First-principles data

amorphous InZnO_x (In/Zn = 1/3), O atom (bonded to 1 In and 3 Zn; 2.41 Å from the defect) at an O vacancy with one H 3.2 Å away (charge -1; as H on metal; the missing O was bonded to 4 Zn; the metals nearest to the vacant site are Zn at 1.5 Å, Zn at 1.6 Å, Zn at 2.0 Å, Zn at 2.7 Å and Zn at 3.2 Å) by HSE06 on r2SCAN geometries (remark: such values missed their lab check; a learned potential made the glass; it may ionize in a larger cell; metals trap two of the electrons, and in HSE06 such forms are almost never as stable as charge +1) -> quadrupole coupling C_Q of ¹⁷O -2.20 MHz
Ru(0001) with 1.0 I per nm² on its terrace, etch step *Ru + *I → RuI(g) (the Ru is an adatom, and takes I from the terrace), 1.01 nm² cell by r2SCAN+rVV10 (remark: the saddle covers only part of the step) -> zero-point correction to the activation barrier 0.00 eV
zinc-blende GaP (F-43m), Tc on Ga's site, charge -1, spin 1/2, about C3v symmetry, nucleus: Ga with 4 P at 2.34 to 2.37 Å, 3.93 Å from the atom with the most spin, mean of 3 alike by DFT-HSE06 -> net spin on the atom (in its Voronoi cell) 0.034 electrons, net s spin on the atom (in its PAW sphere) 0.015 electrons, net p spin on the atom (in its PAW sphere) 0.014 electrons, net d spin on the atom (in its PAW sphere) 0.004 electrons
BH2 adsorbed on Rh(211) precovered with 5.6 Cl per nm², 1.07 nm² cell by rev-vdW-DF2 (remark: this method missed its lab check on clean surfaces) -> formation energy (against BH3(g) and H2(g)) -1.94 eV, change in adsorption energy from the clean surface (positive if weaker) 0.65 eV
A-type lanthanum(III) oxide, strontium–silicon defect pair (Sr$_\text{La}$–Si$_\text{La}$), charge 0, C1 but nearly Cs symmetry, local vibrational mode: the 3rd highest of 4, mainly a stretch of O-Si by RPBE at r2SCAN's lattice (remark: its lab check passed, but had no case like this) -> harmonic wavenumber 781 cm-1
wurtzite GaN (P63mc), As on N's site next to B on Ga's site, charge +2, atom: B with 3 N at 1.53 to 1.55 Å and 1 As at 2.16 Å, part of the defect by DFT-r2SCAN -> Bader charge of B (ground state) 2.08 e
aqueous oxidation of the Si-P bond of SiH2(OH)-PH2 (a cluster model of phosphorus-doped silicon) by H2O2 with HF, 3 further explicit waters, etchant at 1 mol/L, its parts already together, a second alternative to the lowest path found, multistep oxidation by r2SCAN-D4/SMD//B3LYP-D4 (remark: this method missed its lab check) -> Gibbs energy barrier at 25 °C (largest rise from the reactants or any minimum reached first) 54.2 kJ/mol
MgZnO$_{2}$(Pmc21):Cl_O 6.25%, 2.6×10²¹ cm⁻³, ordered alloy, periodic array of neutral dopants, site beside 2 Mg and 2 Zn, at the undoped r2SCAN lattice, site symmetry m, no spin-orbit coupling by DFT-r2SCAN (remark: the same calculation in HSE06 missed its lab check; another form is close in energy, and other methods may prefer it) -> rise of the absorption edge (undoped host with as many electrons in rigid bands) 1.588 eV, optical effective mass (undoped host with as many electrons in rigid bands) 0.601 m_e, unscreened plasma energy (undoped host with as many electrons in rigid bands) 2.46 eV
the reaction CH3OH* → CH2OH* + H* on Mo(110) precovered with 2.9 (CH3)3CN per nm², 1.75 nm² cell by rev-vdW-DF2 -> C-H distance in the transition state (breaking bond) 1.48 Å, magnitude of the transition state's imaginary frequency (rigid slab) 1093 cm-1, net Bader charge on the adsorbate in the transition state -0.41 e, zero-point correction to the forward barrier -0.15 eV
amorphous InZnO_x (In/Zn = 1/5), O atom (neighbours Zn at 1.98 Å (which has 4 O), Zn at 2.02 Å (4 O), In at 2.18 Å (5 O), In at 2.34 Å (5 O); 2.62 Å from the defect) at an O vacancy holding one H (charge +1; as H on metal; the missing O was bonded to 2 In and 1 Zn; nearest metals Zn at 2.0 Å, In at 2.1 Å, In at 2.5 Å, Zn at 2.8 Å and Zn at 3.2 Å) by r2SCAN ΔSCF (remark: not checked against measurements; a learned potential made the glass; without the cell's charged background, about 0.2 eV higher per unit of positive charge) -> core-level O 1s binding-energy shift (relative to its element's mean in the defect-free film) -0.13 eV
the reaction SiN(C(CH3)(NCH3))(CH3)* → Me-amd* + Si* on Co/Si-terminated CoSi2(110), Me-amd: N,N'-dimethylacetamidinate by RPBE//rev-vdW-DF2 -> activation barrier from the adsorbed reactant 1.08 eV
OH-terminated m-ZrO$_{2}$(-111) (4.5 bridging OH nm⁻²), F atom (bonded to Hf, and to Zr of the surface; one of 2 alike) of intact adsorbed HfF4, coverage 0.75 per nm² by r2SCAN+rVV10 (remark: a bond of the surface opens) -> bond length F-Hf 2.00 Å, bond length F-Zr (to the surface) 2.27 Å, height above the adsorbate-free surface's top heavy atom 0.7 Å
I41/amd TiO$_{2}$ (anatase) as a freestanding (101) slab 6 cation layers thick, 2×1 cell, bare, doped with 2 La for Ti and 1 O vacancy per 39 Å² cell, dopants in the outermost cation layer by PBEsol on r2SCAN+rVV10 geometries (remark: the same calculation in r2SCAN+rVV10 missed its lab check) -> segregation energy from the film's middle (negative if favorable) -0.125 eV per La
Q³ α-cristobalite SiO$_{2}$(101) surface (4.9 SiOH nm⁻²), band of the torsion of OH bonded to Hf (one mode per cell) at the reacting site before the step Hf-O-H* + InMe3 → Hf-O-InMe2* + CH4 (earlier: HfCl4 binds at O-H and loses Cl as HCl, then H2O replaces the grafted group's Cl with OH, releasing HCl (three times)), 1.6 nm² cell by rev-vdW-DF2 (remark: not checked against measurements; less sure, as it couples to atoms that were held) -> infrared intensity (per cell, field normal to the surface) 18 km/mol
surface reaction SiH$_{4}$_ad → SiH$_{3}$_ad + H_ad on Si-terminated TaSi$_{2}$(10-12) in the presence of 7.9 coadsorbed Br per nm², 1.53 nm² cell by rev-vdW-DF2 (remark: this method missed its lab check on clean surfaces' barriers; the layer has a lower arrangement that the search missed; the surface itself rearranges; the layer rearranges into a higher form than its reference, and a lower one may exist; may include a further rebuilding of the surface; getting through the layer probably has a higher barrier; it binds differently on the clean surface) -> energy of the transition state less that on the clean surface, both relative to the gas 1.74 eV
amorphous GaZnO_x (Ga/Zn = 5/1), O atom (bonded to 3 Ga; 2.71 Å from the defect) at interstitial H (charge -1; as H on metal; nearest metals Ga at 1.6 Å, Ga at 2.7 Å, Ga at 3.2 Å, Ga at 3.2 Å and Zn at 3.4 Å) by DFT-r2SCAN (remark: such values missed their lab check; a learned potential made the glass; usually not the lowest form at this charge; includes a lasting rearrangement of the glass) -> quadrupole coupling C_Q of ¹⁷O 5.37 MHz, field-gradient asymmetry η 0.39
NiCl$_{2}$ adsorbed on the NiSi (010) facet terminated by nickel and silicon (b axis shortest, c axis longest) by rev-vdW-DF2 (remark: some starts fell apart, so it may be short-lived) -> shortest bond from adsorbate Ni to surface Si 2.24 Å, shortest bond from adsorbate Ni to surface Ni 2.51 Å, shortest bond from adsorbate Cl to surface Si 2.19 Å, shortest bond from adsorbate Cl to surface Ni 2.29 Å, longest Ni-Cl bond length within the adsorbate 2.58 Å
gaseous Zr(NMe2)(OH)3, name: (dimethylamido)trihydroxozirconium by binary-encounter-Bethe (BEB) theory on G0W0 levels//ωB97X-D3(BJ) (remark: not checked against measurements) -> peak total electron-impact ionization cross section 19.9 Å², electron energy at the peak of the ionization cross section 80 eV
amorphous InGaO_x (In/Ga = 1/5), O atom (bonded to 3 Ga at 1.85 to 1.90 Å) (the highest in coupling of 3 such), defect-free, quenched sample 7 by LAK on r2SCAN geometries (remark: such values missed their lab check; a learned potential made the glass) -> quadrupole coupling C_Q of ¹⁷O 5.81 MHz
Al(iPr-amd)I adsorbed on Al-terminated Ni2Al3(10-11), iPr-amd: N,N'-diisopropylacetamidinate by rev-vdW-DF2 (remark: some starts fell apart, so it may be short-lived) -> longest C-N bond length within the adsorbate 1.57 Å, Al-I bond length within the adsorbate 2.58 Å
the reaction Ti(CH3)2Cp2* → Ti(CH2)(CH3)Cp2* + H* on Si-terminated C54-TiSi2(111) precovered with 17.6 Ti per nm², 1.82 nm² cell by harmonic transition-state theory on RPBE//rev-vdW-DF2 (remark: the program warned about an electronic state; may be too fast, as any rise to the separated fragments isn't counted) -> log10 of the reaction probability per collision from the gas (300 °C) -0.1
metal-insulator-metal stack (amorphous ZrO$_{2}$, TiN(001) electrodes, O excess of 5.2 atoms/nm²), Zr atom (bonded to 5 O at 2.06 to 2.33 Å and 2 N at 2.09 to 2.73 Å; bonded to the added N; 2.7 Å into the amorphous ZrO2 from the electrode's outer plane) at N on O's site (2.0 Å into the amorphous ZrO2 from the electrode's outer plane) in a stack by LAK ΔSCF on r2SCAN geometries (remark: atoms' shifts narrowly missed their lab check; one small model of the interface; the oxide's binding energies are probably too high) -> difference of the Zr 3d binding energy from that of gaseous ZrF4 (the solid's counted from the Fermi level, and the gas's from the vacuum level) -9.24 eV
non-crystalline Ga$_{2}$O$_{3}$, Ga atom (bonded to 4 O; 3.24 Å from the defect) at an O vacancy holding one H (charge -1; as H on metal; the missing O was bonded to 3 Ga; nearest metals Ga at 1.9 Å, Ga at 1.9 Å, Ga at 2.0 Å, Ga at 2.6 Å and Ga at 3.2 Å) by LAK on r2SCAN geometries (remark: such values missed their lab check; a learned potential made the glass; metals trap two of the electrons) -> quadrupole coupling C_Q of ⁷¹Ga 6.8 MHz
AlN (aluminum nitride), zinc–zinc defect pair (Zn$_\text{Al}$–Zn$_\text{Al}$), charge +1, spin 3/2, about Cs symmetry by DFT-HSE06 -> net spin on all the Al atoms -0.01 electrons, net spin on all the N atoms 2.83 electrons, net spin on all the Zn atoms 0.17 electrons
the reaction IrCp(CO)2* → Ir(CO)2* + (Cp)* on Ir(100) by r2SCAN+rVV10//rev-vdW-DF2 (remark: the same calculation in rev-vdW-DF2 missed its lab check; an adsorbate's ring lies on the surface, and has nearly left its metal; it probably has a faster way to split) -> activation barrier from the adsorbed reactant 0.76 eV
gaseous NbF5(NCMe)⁺, doublet, rearranged, cation of: (acetonitrile)pentafluoroniobium by ωB97X-D3(BJ) -> Hirshfeld charge on the Nb atom 1.29 e, least positive Hirshfeld charge on one F atom -0.13 e, most positive Hirshfeld charge on one F atom -0.03 e, Hirshfeld spin population on the Nb atom 0.01, lowest Hirshfeld spin population on one F atom 0.00, highest Hirshfeld spin population on one F atom 0.09
ferroelectric o-phase (Pca21) Hf$_{0.5}$Zr$_{0.5}$O$_{2}$ (001) layer between two grounded O-terminated RuO$_{2}$ (100) contacts, 8 cation planes thick, ordered alloy, rutile RuO2 strained to fit the film, abrupt single-domain model, polarization counted from cubic fluorite, with 1 O added for each outermost cation at its top interface, polarized away from the top interface, at the interface that the polarization points toward by r2SCAN+rVV10 (remark: not checked against measurements; the film reconstructed here) -> distance from the film's outermost cations to the electrode's first plane 1.52 Å, buckling of the electrode's first plane 0.53 Å, Bader charge of the nearer half of the electrode -2.14 e/nm², mean Bader charge of the film's outermost O -1.14 e, greatest height of the film's O beyond its outermost cations 1.28 Å
Al-doped cubic ZnS (F-43m) with 3.12% of the Zn sites substituted (8.0×10²⁰ cm⁻³), periodic array of neutral dopants, at the undoped r2SCAN lattice, no spin-orbit coupling by LAK on r2SCAN geometries (remark: the same calculation in HSE06 missed its lab check) -> calculated change in the band gap on doping (between the host-like band edges) 0.017 eV
hafnium-doped zinc blende ZnO, 2.08% of cation sites, with vacancy compensation on 2.08% of cation sites, stress-free, one quasi-random Zn46HfO48 cell by DFT-r2SCAN (remark: not checked against measurements) -> energy relative to the wurtzite phase 26.2 meV per formula unit
bare θ-TaN(0001), ending in Ta, Cl atom (bonded to 3 Ta of the surface; one of 3 alike) of reacted MoCl5 (split into Cl2Mo (on Ta) and 3 × Cl (on Ta)), coverage 1.12 per nm² by PBEsol ΔSCF on r2SCAN+rVV10 geometries (remark: not checked against measurements; the surface is metastable, as it has a lower form; other products may be lower) -> core-level Cl 2p3/2 binding-energy shift (relative to Cl bonded to H in gaseous HCl, after adding the adsorbate-free surface's work function) -1.99 eV
Si$_{2}$CN$_{4}$ (silicon carbodiimide nitride) (Aea2), interstitial cobalt by DD-RSH-CAM -> distance from the Co atom to its nearest neighbour, N (charge +2) 2.11 Å, distance from the Co atom to its nearest neighbour, N (charge +1) 2.20 Å, distance from the Co atom to its nearest neighbour, C (charge -1) 1.86 Å, distance from the Co atom to its nearest neighbour, C (charge -2) 1.97 Å
Re (rhenium) (P6$_{3}$/mmc), La on Re's site at the I2 stacking fault on (0001) by DFT-r2SCAN -> Bader charge of La (on the site nearest the fault plane) 0.94 e, distance from La to its nearest atom (on the site nearest the fault plane) 2.921 Å, Bader charge of La (far from the fault) 0.79 e, distance from La to its nearest atom (far from the fault) 2.877 Å, relaxation volume (far from the fault) 11.6 Å³